Calculated properties

HSE06 (relaxed in HSE06) gives oxygen interstitial defect in amorphous In-Ga-Zn oxide of metal composition In:Ga:Zn = 2:1:3 (remark: a learned potential made the glass; not checked against measurements; it may sooner change its charge at some sites; a lower hop is often missed; the sites that gave a value needn't be typical) a standard deviation over sites of the lowest single-hop barrier (charge -2, the spare oxide ion moves on) of 0.48 eV.
HISS predicts that O at an interstitial site in amorphous Ga-Zn oxide (Ga:Zn = 2:1 at. ratio) (remark: a learned potential made the glass; not checked against measurements; it may sooner change its charge at most sites; a lower hop is often missed) has a standard deviation over sites of the lowest single-hop barrier (charge 0, the O-O bond passes to another pair of O) of 0.27 eV.
HISS predicts that oxygen vacancy (V_O) in amorphous gallium zinc oxide with Ga:Zn = 1:1 (remark: a learned potential made the glass; not checked against measurements) has a site-to-site standard deviation of the minimum single-hop vacancy migration barrier, q = +2 of 0.49 eV.
DFT-r2SCAN predicts that an O vacancy holding one H in amorphous In-Si oxide (In:Si = 5:1) (remark: a learned potential made the glass; not checked against measurements; in r2SCAN it would probably ionise first at some sites) has a std. dev. over sites of the lowest single-hop barrier, H from metal to hydroxyl, charge +1 of 0.47 eV and a spread (1σ) over sites in the smallest single-hop diffusion barrier of H among the cations, charge state +1 of 0.51 eV.
HISS gives oxygen vacancy (V_O) in amorphous indium tungsten oxide with In:W = 14:1 (remark: a learned potential made the glass; not checked against measurements) a site-to-site standard deviation of the minimum single-hop vacancy migration barrier, q = +2 of 0.35 eV.
HISS predicts that O_i in low-density a-InGaZnO₄ (ρ = 4.75 g/cm³) (remark: a learned potential made the glass; not checked against measurements; a lower hop is often missed) has a standard deviation over sites of the lowest single-hop barrier (charge -2, the spare oxide ion moves on) of 0.33 eV.